Co$_{2}$Fe$_{2}$Mn$_{3}$ [R3m], ε$_{biax}$ = -0.5% in the (0001) plane
functional: SevenNet-0 (machine-learned potential)
volume: 10.7 Å^3/atom

Sn$_{2}$Hg$_{2}$S$_{3}$Te [P4mm]
functional: TPSS
volume: 25.4 Å^3/atom

NiVSi [Pnma]
functional: PBEsol
volume: 11.9 Å^3/atom

Au$_{2}$SrS$_{2}$ [P$\bar{3}$m1]
functional: MS0
calculated E$_{g}$: 0.00 eV